Calculated properties

Q: What does DFT (r2SCAN) give for ordered Ra2BaHf2.5Ti0.5O9 (C2/m)?
A: The density is 9.15 g/cm³, the energy above competing phases is 11 meV/atom and the cohesive energy is 6.80 eV/atom.

Task: estimate the DFT (r2SCAN) result for Ga3Al4 (R-3m).
Answer: density 4.51 g/cm³, energy above competing phases 47 meV/atom, cohesive energy 3.23 eV/atom and states at Fermi level 0.37 per eV per atom

Q: What does r²SCAN+rVV10 give for Rb12Th6Se19 (Cm)?
A: The density is 5.08 g/cm³, the energy above competing phases is 31 meV/atom and the cohesive energy is 4.44 eV/atom.

Task: estimate the DFT (r2SCAN) result for GdBiFe2O6 (R3).
Answer: density 7.93 g/cm³ and cohesive energy 5.35 eV/atom